According to r²SCAN+rVV10, BaPtHg in P63/mmc has a calculated band-gap energy of 0.00 eV.
According to r²SCAN+U, Rb3VF5 in P4/mmm, tetragonal has a calculated band-gap energy of 2.13 eV.
According to r2SCAN, TiAl2Ge in I4/mmm, tetragonal has a K0 of 118 GPa.
According to r2SCAN, Sr2IrPtSn2 in Pmc21 has a total magnetic moment per atom of 0.00 μB per atom.
At the r2SCAN level, RbLuHfO4 in Pmc2_1, orthorhombic shows a r2SCAN-calculated ε_inf of 3.85.
According to PBE, Ti3C in P-3m1, trigonal has a total magnetic moment per atom of 0.00 μB per atom.
At the r²SCAN+rVV10 level, Nb3SeI6 in Cm, monoclinic shows a ΔHf of -0.69 eV atom⁻¹.
According to r2SCAN, LiPbF3 in P6_3, hexagonal has a total magnetic moment per atom of 0.00 μB per atom.